YZrRu2 (P4/mmm), dilute Tl solute by r2SCAN meta-GGA => heat of solution of Tl 0.53 eV, heat of solution of Tl at saturation 1.35 eV, change of volume by one atom of Tl 12.1 Å³
B20 cobalt monosilicide, dilute-limit Tl incorporation by r2SCAN meta-GGA => heat of solution of Tl 3.62 eV, heat of solution of Tl at saturation 3.62 eV, change of volume by one atom of Tl 12.5 Å³
ScHf4N4 (I4/m), dilute Tl solute by r2SCAN meta-GGA => heat of solution of Tl 4.05 eV, heat of solution of Tl at saturation 4.05 eV, change of volume by one atom of Tl 8.0 Å³
NiIr3 (I4/mmm), dilute Tl solute by r2SCAN meta-GGA => heat of solution of Tl 1.81 eV, heat of solution of Tl at saturation 1.81 eV, change of volume by one atom of Tl 6.5 Å³